Simulation summary

At the r2SCAN-D4//ωB97X-D3(BJ) level, the gas-phase dissociative ionization e⁻ + MoCpCl(CO) → MoCpCl⁺ + CO + 2 e⁻ (remark: not checked against measurements) shows a thermochemical threshold energy at 0 K of 8.23 eV.